First-principles data

Co2Zn2SnGe in Cm, 2 + 2 superlattice; PBEsol; average volume per atom 15.2 A^3/atom
bismuth tantalate in P2/c; HSE06; calculated band-gap energy 3.88 eV; vs expt.: BiTaO4 (phase not stated): band gap 2.6 eV
RhAl2Cu2 in P4/n, 2 + 2 superlattice; MS2 (remark: doubtful: it includes the strain energy of another functional's geometry); formation energy -0.41 eV/atom
hexagonal niobium diboride; PBEsol; average volume per atom 9.1 A^3/atom
Mo2RhCo in I4/mmm; HSE06; density of states N(E) averaged over approximately EF ± 0.4 eV 0.437 states/eV per atom
YPt2Ga2 in P4/nmm; PBEsol; density of states N(E) averaged over approximately EF ± 0.4 eV 0.492 states/eV per atom
PtNi4 in I4/m; MS-B86bl; formation energy -0.07 eV/atom
YNi in P63/mmc; PBEsol; density of states N(E) averaged over approximately EF ± 0.4 eV 0.651 states/eV per atom
Zr2Fe3W in R-3m; HSE06; formation energy -0.01 eV/atom
ordered Hf2CrZn0.5Cd0.5 in Pmmm, 1 + 1 superlattice; PBEsol; density of states N(E) averaged over approximately EF ± 0.4 eV 1.012 states/eV per atom; Hill-averaged shear modulus GH 49.41 GPa; modulus of elasticity (Hill average) 131.5 GPa; Poisson's ratio from the Hill-averaged bulk and shear moduli 0.331; longitudinal sound velocity vl (polycrystalline) 4.075 km s⁻¹; transverse sound velocity vt of the polycrystalline aggregate 2.049 km s⁻¹
MnP-type palladium monogermanide; LDA; density of states N(E) averaged over approximately EF ± 0.4 eV 0.283 states/eV per atom
Zn2Hg4TeSSe4 in Cm, 1 + 1 superlattice; Stillinger-Weber (force field); bulk modulus B 59 GPa